{"formula": "Al4 Ba1 Rh1 Si2", "sg": "P4/mmm", "xc": "r2SCAN", "V_zz(Ba) [×10²¹ V/m²]": 4.67, "electric field gradient asymmetry η at the barium nucleus": 0.00, "magnitude of C_Q(Ba) [MHz]": 26.7, "highest nuclear quadrupole resonance frequency of barium [MHz]": 13.3, "V_zz(Rh) [×10²¹ V/m²]": -4.15, "electric field gradient asymmetry η at the rhodium nucleus": 0.00}
{"formula": "Ca1 Cu1 S2 Sc1 Te1", "sg": "Cmcm", "xc": "r2SCAN", "average electron effective mass [mₑ]": 0.94}